First-principles data

Q: What does MACE-MPA-0 (machine-learned potential) give for a Sb_Hf^0 center in hexagonal La3HfSb5 (P63/mcm) (36-atom simulation cell, with respect to the elemental phases)?
A: The formation energy E_f is 2.51 eV.

Q: What does GGA-PBEsol give for CaZn4Al2 (I4/mmm)?
A: The heat of formation is -0.14 eV/atom.

Task: estimate the r²SCAN result for a neutral Ti-on-Te antisite in Na2TiTeO6 (R-3) (40-atom cell) (remark: doubtful).
Answer: maximum host-atom displacement 0.311 Å

Q: What does N12 give for orthorhombic Ti2BN (Cmcm)?
A: The density of states within about 0.4 eV of the Fermi energy is 0.410 states/eV per atom.

Task: estimate the HSE result for tetragonal TiNb2Mo3(110) (P4/mmm) (t_film = 9.0 Å) (remark: doubtful: it includes the strain energy of another functional's geometry).
Answer: surface energy 2.59 J/m^2

Task: estimate the PET-OMat-S+D3(BJ) (machine-learned potential) result for monoclinic ordered MoSe1.5Te0.5 (C2/m).
Answer: VRH shear modulus G 32.09 GPa, VRH Young's modulus 80.47 GPa and ν (Hill average) 0.254

Q: What does r2SCAN+rVV10 give for a Ni_Cu^0 center (next to 12 Cu, 1 La and 1 Ni) in triclinic LaNiCu11 (P-1) (26-atom simulation cell, with respect to the elemental phases) (remark: doubtful: it includes the strain energy of another functional's geometry)?
A: The formation energy E_f is 0.10 eV.

Q: What does HISS give for monoclinic Ge5S2SeTe2(010) (Cm) (t_film = 4.0 Å)?
A: The electron affinity is 3.97 eV.